Computed values

| crystal | system | method | remark | adsorption energy before reaction (negative if bound) [eV] | reaction energy (from the separated reactants to the product) [eV] |
|---|---|---|---|---|---|
| H/Ge(001)-(2×1), H-covered everywhere but the reaction site | reaction Si2H6(g) → SiH3* + SiH3* (dissociative adsorption; SiH3 goes to the Ge atom and SiH3 to the Si atom) at the two atoms of one dimer (bare Ge and bare Si), lateral cell area of 2.56 nm² | rev-vdW-DF2//r2SCAN+rVV10 | not checked against measurements | -0.48 | -2.02 |